First-principles data

Task: estimate the MACE-MPA-0 (machine-learned potential) result for hexagonal La3CoGa3Ge2 in P-62m.
Answer: formation enthalpy -0.66 eV atom⁻¹

Q: What does MS0 give for a (001)-oriented film of Nb2Ru (thickness ≈ 10 Å, V substituted for the outermost Nb)?
A: The DOS within ~0.2 eV of E_F is 0.723 states/eV per atom, the spin polarisation of the electronic states near the Fermi level is 47.43 % and the largest single-site spin moment (m_max) is 2.188 μB.

Task: estimate the PET-OMat-S (machine-learned potential) result for a neutral Al vacancy (13-fold site) in tetragonal TiCo2Al5 in I4/mmm (32-atom host supercell, chemical potentials taken from the elemental phases).
Answer: energy of formation 2.65 eV

Q: What does HSE12s give for Mn incorporated on the Pt sublattice in tetragonal PtAuAgZn in P4mm (1 in every 8 substituted)?
A: The DOS within ~0.4 eV of E_F is 0.239 states/eV per atom, the spin polarisation of the electronic states near the Fermi level is -3.42 %, the total magnetization of the cell is 4.66 μB and the largest single-site spin moment (m_max) is 4.630 μB.

Task: estimate the PBEsol+DMFT result for a neutral Ag antisite on the Te site in tetragonal Pd4Ag3Te in I4/mmm (calculated in a cell of 32 atoms).
Answer: largest screened d-shell local moment in the paramagnetic phase 0.016 μB and largest unscreened (instantaneous) d-shell local moment 0.617 μB

Task: estimate the r2SCAN result for Mg substituting for Ag (12-fold site) in LaAg8Zn4 in I4/mmm (6.25% Mg).
Answer: DOS within ~0.4 eV of E_F 0.385 states/eV per atom

Q: What does r2SCAN give for orthorhombic Cr3CN (110) in Cmcm (7.9 Å thick film)?
A: The mean nearest-neighbor separation is 1.916 angstrom, the film thickness t from the outermost nuclear positions is 6.716 angstrom and the shortest interatomic distance is 1.844 angstrom.

Task: estimate the r2SCAN+rVV10 result for Pt incorporated on the Cu sublattice in cubic MgCu4Bi in F-43m (1 in every 16 substituted).
Answer: substitutional energy -0.95 eV

Q: What does HSE06 give for tetragonal RbSrCl2Br (101) in P4/mbm (9.4 Å thick film)?
A: The EA is 2.07 eV.

Task: estimate the PBEsol result for hexagonal CaCuBi (10-10) in P-62m (12.4 Å thick film).
Answer: DOS within ~0.2 eV of E_F 0.104 states/eV per atom

Q: What does r2SCAN+D3(BJ)-ATM give for the (010) surface of AgCu3Au4Sn4 in C2/m (13.1 Å film) (remark: doubtful: the k-mesh, or the interpolation on it, may be too coarse)?
A: The DOS within ~0.2 eV of E_F is 0.415 states/eV per atom.

Task: estimate the r2SCAN result for a two-dimensional crystal of Bi5SbSe3Te6.
Answer: computed largest energy gap near the Fermi level 1.002 eV and computed energy gap between occupied and unoccupied states 1.002 eV

Task: estimate the PBEsol result for B substituting for Ga (next to 4 As) in Ga2Al4As5Sb in R3 (1 in 8).
Answer: substitutional energy 1.72 eV

Q: What does r2SCAN give for CsPbI3 in Cmcm?
A: The VRH shear modulus G is 6.47 GPa, the modulus of elasticity (Hill average) is 16.94 GPa, the Poisson's ratio ν_H in the Hill approximation is 0.309, the polycrystalline P-wave velocity is 2.143 km s⁻¹, the S-wave velocity of the polycrystalline material is 1.127 km s⁻¹ and the θ_D^el is 104.0 K.

Task: estimate the r2SCAN result for a neutral Sn vacancy (site 3 of 3) in monoclinic Pb4Sn3S4Se3 in Cm (42-atom host supercell, chemical potentials taken from the elemental phases).
Answer: energy of formation 0.77 eV

Task: estimate the OFR2 result for Ca incorporated on the Ba sublattice (site 1 of 2) in trigonal Ba3ScRu2O9 in P-3m1 (1 in every 6 substituted).
Answer: DOS within ~0.4 eV of E_F 0.489 states/eV per atom, total magnetization of the cell 0.006 μB and largest single-site spin moment (m_max) 1.320 μB